First-principles data

Bi segregated at the Σ7 (321)[-111] symmetric tilt grain boundary in fcc Al, substitutional at the most open Al site, one solute per 1.19 nm² by DFT-r2SCAN (remark: this method missed its lab check) -> ΔE_seg (bulk Al substitutional reference, negative = exothermic segregation) -1.29 eV
Cu at the coincidence interface of Al(111) with Ti-terminated TiN(111), substituting on the most compressed Al site, one solute atom per 0.90 nm², matched at 13:12 surface cells, rotated by 16.1°, TiN strained by -1.7% and -1.7% by DFT-r2SCAN (remark: not checked against measurements; an idealized interface, with no sites tried inside the TiN) -> ΔE_seg (bulk Al substitutional reference, negative = exothermic segregation) 0.06 eV